DFT results

tetragonal Ba2YTaO6 [#87], small electron polaron by r2SCAN (remark: no self-trapped carrier was found) → E_trap 0.00 eV
Ca4SiN4 [P21/c], self-trapped electron by r2SCAN (remark: no self-trapped carrier was found) → E_trap 0.00 eV
hexagonal BaSi4O9 [#188], small electron polaron by r2SCAN → E_trap 0.03 eV, energy level below the conduction band minimum 0.64 eV, energy cost of the lattice distortion 0.61 eV
AgGaSiS4 [I-4], self-trapped electron by r2SCAN → E_trap 0.01 eV, energy level below the conduction band minimum 0.70 eV, energy cost of the lattice distortion 0.69 eV, hopping barrier 0.01 eV